First-principles data

* cubic zirconium nitride, (111)-plane biaxial strain: -2.4%: AM05 (remark: doubtful) E$_{strained}$ − E$_{unstrained}$ 18.94 meV per atom
* wurtzite silicon carbide, ε_[0001] = -3%, uniaxial: vdW-DF2 E$_{strained}$ − E$_{unstrained}$ 15.84 meV per atom, axial stress under uniaxial loading (tensile positive) -15.47 GPa
* NaLuRuH6 (F-43m), +2.25% shear strain between [110] and [001]: SevenNet-l3i5+D3(BJ) (machine-learned potential) E$_{strained}$ − E$_{unstrained}$ 0.375 meV per atom, shearing stress (τ) 0.598 GPa
* Sc$_6$As$_2$PSe$_3$ (C2/m), ε_[100] = +2.4%, uniaxial: PET-OMat-S (machine-learned potential) E$_{strained}$ − E$_{unstrained}$ 4.699 meV per atom, axial stress under uniaxial loading (tensile positive) 3.055 GPa
* moganite (SiO2) (C2/c), +1.5% biaxial strain in the (010) plane, other dimensions held: r²SCAN E$_{strained}$ − E$_{unstrained}$ 1.570 meV per atom, avg. in-plane stress (+ = tension) 1.282 GPa
* CdZn4O5 (R3m), +3% biaxial strain in the (0001) plane, other dimensions held: MACE-MPA-0 (machine-learned potential) E$_{strained}$ − E$_{unstrained}$ 17.97 meV per atom, avg. in-plane stress (+ = tension) 6.837 GPa
* Pd$_3$Zn (Pm$\bar{3}$m), (001)-plane biaxial strain: -0.75%: PET-OMAD-S (machine-learned potential) E$_{strained}$ − E$_{unstrained}$ 0.371 meV per atom, avg. in-plane stress (+ = tension) -0.505 GPa
* GaAlP2 (P-4m2), +1% biaxial strain in the (001) plane: GGA-PBEsol E$_{strained}$ − E$_{unstrained}$ 1.567 meV per atom, avg. in-plane stress (+ = tension) 1.292 GPa
* hexagonal zinc telluride (P6$_3$mc), under +3.6% shear between [11$\bar{2}$0] and [0001]: WC E$_{strained}$ − E$_{unstrained}$ 2.203 meV per atom, shearing stress (τ) 0.691 GPa
* 4H-germanium, (11$\bar{2}$0)-plane biaxial strain: +2.4%: PET-MAD-S 1.6 (machine-learned potential) E$_{strained}$ − E$_{unstrained}$ 10.17 meV per atom, avg. in-plane stress (+ = tension) 2.896 GPa
* LiAgAl$_2$Se$_4$ (I$\bar{4}$2m), under +1.8% shear between [110] and [001]: r²SCAN E$_{strained}$ − E$_{unstrained}$ 0.482 meV per atom, shearing stress (τ) 0.362 GPa
* TlScF$_6$ (R$\bar{3}$), ε_[0001] = +3.6%, uniaxial: TM E$_{strained}$ − E$_{unstrained}$ 2.367 meV per atom, axial stress under uniaxial loading (tensile positive) 1.658 GPa
* SnSiO$_4$ (I$\bar{4}$), uniaxially strained by -3.6% along [100], zero transverse strain: r²SCAN E$_{strained}$ − E$_{unstrained}$ 4.116 meV per atom, axial stress under uniaxial loading (tensile positive) -1.638 GPa
* LiNbO3-type ZnTiO3 (R3c), +1.6% uniaxial strain along [1-100]: rigid-ion Morse (force field) E$_{strained}$ − E$_{unstrained}$ 2.206 meV per atom, axial stress under uniaxial loading (tensile positive) 4.319 GPa
* scheelite-type lutetium orthovanadate, (110)-plane biaxial strain: +0.5%: r²SCAN E$_{strained}$ − E$_{unstrained}$ 0.432 meV per atom, avg. in-plane stress (+ = tension) 1.226 GPa
* CdGeAsSb (Cc), (100)-plane biaxial strain: +2%: GAM E$_{strained}$ − E$_{unstrained}$ 5.799 meV per atom, avg. in-plane stress (+ = tension) 1.573 GPa
* Mg$_3$SSe$_2$ (Immm), (001)-plane biaxial strain: +1%: LDA E$_{strained}$ − E$_{unstrained}$ 1.795 meV per atom, avg. in-plane stress (+ = tension) 1.477 GPa
* La6MoO12 (R-3), +1.5% biaxial strain in the (10-10) plane, other dimensions held: r²SCAN E$_{strained}$ − E$_{unstrained}$ 6.296 meV per atom, avg. in-plane stress (+ = tension) 4.040 GPa
* zinc-blende beryllium telluride, ε_[110] = -1.5%, uniaxial: GGA-PBEsol E$_{strained}$ − E$_{unstrained}$ 1.808 meV per atom, axial stress under uniaxial loading (tensile positive) -1.630 GPa
* MgSnN2 (I-42d), +2% uniaxial strain along [100]: r²SCAN E$_{strained}$ − E$_{unstrained}$ 1.626 meV per atom, axial stress under uniaxial loading (tensile positive) 2.026 GPa
* La₃CuSnSe₇ (P6₃), +2.4% biaxial strain in the (0001) plane, other dimensions held: GGA-PBEsol E$_{strained}$ − E$_{unstrained}$ 10.99 meV per atom, avg. in-plane stress (+ = tension) 2.741 GPa
* MgZnHfTiN$_4$ (P2/m), (001)-plane biaxial strain: -1.2%: r²SCAN E$_{strained}$ − E$_{unstrained}$ 4.680 meV per atom, avg. in-plane stress (+ = tension) -6.069 GPa
* MgAg2Al2 (C2/m), +1.2% biaxial strain in the (001) plane: r2SCAN+SOC (remark: doubtful) E$_{strained}$ − E$_{unstrained}$ 1.926 meV per atom
* LaLuCu$_2$O$_2$Se$_2$ (P4mm), (100)-plane biaxial strain: -1%: r²SCAN E$_{strained}$ − E$_{unstrained}$ 1.836 meV per atom, avg. in-plane stress (+ = tension) -1.756 GPa